Simulation summary

AMSET (on r²SCAN's bands) gives NaLiZn4In2Te8 (space group P-4) an electron drift mobility in the photodiode of 361.5 cm²/(V s) and a hole mobility in the photodiode of 35.2 cm²/(V s). AMSET (on HSE06's bands) predicts that RbNbS2 (space group P-6m2) (wavelength: 850, thickness: 1500, diameter: 20, bias: 2, gap: HSE06, bands: hse06) has an electron drift mobility in the photodiode of 104.6 cm²/(V s) and a hole mobility in the photodiode of 145.0 cm²/(V s). AMSET (on r²SCAN's bands) predicts that rhombohedral cadmium cyanamide (space group R-3m) has an electron drift mobility in the photodiode of 18.6 cm²/(V s) and a hole mobility in the photodiode of 10.3 cm²/(V s). AMSET (on r²SCAN's bands) predicts that monoclinic PbSn3O8 (space group P2) (wavelength: 355, thickness: 2000, diameter: 50, bias: 3, gap: HSE06, bands: semilocal) has an electron drift mobility in the photodiode of 327.5 cm²/(V s) and a hole mobility in the photodiode of 2.4 cm²/(V s). AMSET (on r²SCAN's bands) predicts that orthorhombic mercury(II) bromide iodide (space group Cmc21) (wavelength: 355, thickness: 2000, diameter: 50, bias: 3, gap: HSE06, bands: semilocal) has an electron drift mobility in the photodiode of 5.4 cm²/(V s) and a hole mobility in the photodiode of 2.8 cm²/(V s). AMSET (on HSE06's bands) predicts that orthorhombic CsZnInAs2 (space group Pnma) (wavelength: 850, thickness: 1500, diameter: 30, bias: 3, gap: HSE06, bands: hse06) has an electron drift mobility in the photodiode of 1708.3 cm²/(V s) and a hole mobility in the photodiode of 151.7 cm²/(V s). AMSET (on r²SCAN's bands) predicts that triclinic Sr2Ca2Bi3PaO12 (space group P1) (wavelength: 580, thickness: 600, diameter: 10, bias: 0.5, gap: HSE06, bands: semilocal) has an electron drift mobility in the photodiode of 47.6 cm²/(V s) and a hole mobility in the photodiode of 13.6 cm²/(V s). AMSET (on r²SCAN's bands) gives rhombohedral BiCdO3 (space group R3) (wavelength: 430, thickness: 400, diameter: 20, bias: 0.8, gap: HSE06, bands: semilocal) an electron drift mobility in the photodiode of 29.3 cm²/(V s) and a hole mobility in the photodiode of 7.2 cm²/(V s).